1. the reaction WOF4(g) + 3 HCOOH(g) → W(s) + 3 CO2(g) + H2O(g) + 4 HF(g): r²SCAN+rVV10//rev-vdW-DF2 (remark: this method missed its lab check, putting depositions too far uphill) electronic contribution to the reaction energy 2.30 eV, free energy change of the reaction at 200 °C, 1 bar of each gas -0.26 eV, free energy change of the reaction at 300 °C, 1 bar of each gas -0.76 eV, free energy change of the reaction at 400 °C, 1 bar of each gas -1.27 eV
2. reaction Ru(dmpd)2(g) + 8 O3(g) → Ru(s) + 10 CO2(g) + 4 CO(g) + 11 H2(g), dmpd: 2,4-dimethylpentadienyl: RPBE//rev-vdW-DF2 (remark: this method missed its lab check, putting depositions too far uphill) electronic contribution to the reaction energy -53.67 eV, free energy change of the reaction at 200 °C, 1 bar of each gas -65.70 eV, free energy change of the reaction at 300 °C, 1 bar of each gas -67.82 eV, free energy change of the reaction at 400 °C, 1 bar of each gas -69.94 eV
3. the reaction Ti(CH3)2Cp2(g) + 2/3 Si3H8(g) → TiSi2(s) + 4 CH3CCH(g) + 8/3 H2(g): r²SCAN+rVV10//rev-vdW-DF2 (remark: this method missed its lab check, putting depositions too far uphill) electronic contribution to the reaction energy 6.34 eV, free energy change of the reaction at 200 °C, 1 bar of each gas 2.41 eV, free energy change of the reaction at 300 °C, 1 bar of each gas 1.68 eV, free energy change of the reaction at 400 °C, 1 bar of each gas 0.94 eV
4. the reaction CoH(PF3)4(g) + (CH3)3CNH2(g) → Co(s) + 4 PF3(g) + 1/4 C2H4(g) + HCN(g) + 5/2 CH4(g): r²SCAN+rVV10//rev-vdW-DF2 (remark: this method missed its lab check, putting depositions too far uphill) electronic contribution to the reaction energy 4.16 eV, free energy change of the reaction at 200 °C, 1 bar of each gas -0.59 eV, free energy change of the reaction at 300 °C, 1 bar of each gas -1.48 eV, free energy change of the reaction at 400 °C, 1 bar of each gas -2.35 eV
5. reaction CoCp2(g) + 2 SiH4(g) → CoSi2(s) + 2 CpH(g) + 3 H2(g): optB88-vdW//rev-vdW-DF2 (remark: this method missed its lab check, putting depositions too far uphill) electronic contribution to the reaction energy -1.87 eV, free energy change of the reaction at 200 °C, 1 bar of each gas -2.86 eV, free energy change of the reaction at 300 °C, 1 bar of each gas -3.08 eV, free energy change of the reaction at 400 °C, 1 bar of each gas -3.29 eV
6. reaction MoCl4(g) + 2 SiH3Cl(g) → MoSi2(s) + 6 HCl(g): RPBE//rev-vdW-DF2 (remark: this method missed its lab check, putting depositions too far uphill) electronic contribution to the reaction energy 0.66 eV, free energy change of the reaction at 200 °C, 1 bar of each gas -0.93 eV, free energy change of the reaction at 300 °C, 1 bar of each gas -1.24 eV, free energy change of the reaction at 400 °C, 1 bar of each gas -1.56 eV
7. the reaction 2 NiCp2(g) + 3 Al(CH3)3(g) → Ni2Al3(s) + 69/14 CpH(g) + 61/14 CH4(g): rev-vdW-DF2 (remark: this method missed its lab check, putting depositions too far uphill) electronic contribution to the reaction energy -5.41 eV, free energy change of the reaction at 200 °C, 1 bar of each gas -7.00 eV, free energy change of the reaction at 300 °C, 1 bar of each gas -7.34 eV, free energy change of the reaction at 400 °C, 1 bar of each gas -7.65 eV
8. reaction MoH2Cp2(g) + 6 O3(g) → Mo(s) + 8 CO2(g) + 2 CO(g) + 6 H2(g): RPBE//rev-vdW-DF2 (remark: this method missed its lab check, putting depositions too far uphill) electronic contribution to the reaction energy -42.91 eV, free energy change of the reaction at 200 °C, 1 bar of each gas -49.29 eV, free energy change of the reaction at 300 °C, 1 bar of each gas -50.47 eV, free energy change of the reaction at 400 °C, 1 bar of each gas -51.66 eV
9. reaction Ir(hfac)(CO)2(g) + 15/4 O2(g) → Ir(s) + 3 CF2O(g) + 4 CO2(g) + 1/2 H2O(g), hfac: hexafluoroacetylacetonate: RPBE//rev-vdW-DF2 (remark: this method missed its lab check, putting depositions too far uphill) electronic contribution to the reaction energy -16.23 eV, free energy change of the reaction at 200 °C, 1 bar of each gas -18.21 eV, free energy change of the reaction at 300 °C, 1 bar of each gas -18.61 eV, free energy change of the reaction at 400 °C, 1 bar of each gas -19.01 eV
10. reaction Pt(CH3)2(cod)(g) + 11 H2(g) → Pt(s) + 10 CH4(g), cod: 1,5-cyclooctadiene: optB88-vdW//rev-vdW-DF2 (remark: this method missed its lab check, putting depositions too far uphill) electronic contribution to the reaction energy -9.87 eV, free energy change of the reaction at 200 °C, 1 bar of each gas -7.94 eV, free energy change of the reaction at 300 °C, 1 bar of each gas -7.85 eV, free energy change of the reaction at 400 °C, 1 bar of each gas -7.72 eV
11. reaction Ni(acac)2(g) + 21/5 chd(g) → Ni(s) + 21/5 C6H6(g) + 3 C2H4(g) + 4 CO(g) + 26/5 H2(g), acac: acetylacetonate, chd: 1,3-cyclohexadiene: optB88-vdW//rev-vdW-DF2 (remark: this method missed its lab check, putting depositions too far uphill) electronic contribution to the reaction energy 5.74 eV, free energy change of the reaction at 200 °C, 1 bar of each gas -3.27 eV, free energy change of the reaction at 300 °C, 1 bar of each gas -4.83 eV, free energy change of the reaction at 400 °C, 1 bar of each gas -6.39 eV
12. the reaction HfCl4(g) + 4 SiH2Cl2(g) → HfSi2(s) + 2 SiCl2(g) + 8 HCl(g): r²SCAN+rVV10//rev-vdW-DF2 (remark: this method missed its lab check, putting depositions too far uphill) electronic contribution to the reaction energy 10.55 eV, free energy change of the reaction at 200 °C, 1 bar of each gas 7.26 eV, free energy change of the reaction at 300 °C, 1 bar of each gas 6.63 eV, free energy change of the reaction at 400 °C, 1 bar of each gas 5.99 eV
13. the reaction 1/2 [Cu(Me-amd)]2(g) + 1/4 O2(g) → Cu(s) + 2/3 HMe-amd(g) + 1/3 CH3NC(CH3)NCO(g) + 1/6 H2O(g), HMe-amd: N,N'-dimethylacetamidine, Me-amd: N,N'-dimethylacetamidinate: rev-vdW-DF2 (remark: this method missed its lab check, putting depositions too far uphill) electronic contribution to the reaction energy -1.24 eV, free energy change of the reaction at 200 °C, 1 bar of each gas -1.66 eV, free energy change of the reaction at 300 °C, 1 bar of each gas -1.74 eV, free energy change of the reaction at 400 °C, 1 bar of each gas -1.83 eV
14. reaction 3 HfBr4(g) + 9/2 (CH3)2NNH2(g) → Hf3N4(s) + 9/2 CH3NCH2(g) + 12 HBr(g) + 1/2 NH3(g): rev-vdW-DF2 (remark: this method missed its lab check, putting depositions too far uphill) electronic contribution to the reaction energy 6.64 eV, free energy change of the reaction at 200 °C, 1 bar of each gas -1.19 eV, free energy change of the reaction at 300 °C, 1 bar of each gas -2.45 eV, free energy change of the reaction at 400 °C, 1 bar of each gas -3.71 eV
15. ZrI$_4$(g) + 4 SiH$_4$(g) → ZrSi$_2$(s) + 2 SiI$_2$(g) + 8 H$_2$(g): optB88-vdW//rev-vdW-DF2 (remark: this method missed its lab check, putting depositions too far uphill) electronic contribution to the reaction energy 2.96 eV, free energy change of the reaction at 200 °C, 1 bar of each gas -0.09 eV, free energy change of the reaction at 300 °C, 1 bar of each gas -0.66 eV, free energy change of the reaction at 400 °C, 1 bar of each gas -1.25 eV
16. reaction 13/3 ScSi(s) + ScCp2Cl(g) → 1/3 ScCl3(s) + 5 ScH2(s) + 13/3 SiC(s) + 17/3 C(s): RPBE//rev-vdW-DF2 (remark: this method missed its lab check, putting depositions too far uphill) electronic contribution to the reaction energy -1.41 eV, free energy change of the reaction at 200 °C, 1 bar of each gas -0.53 eV, free energy change of the reaction at 300 °C, 1 bar of each gas -0.17 eV, free energy change of the reaction at 400 °C, 1 bar of each gas 0.20 eV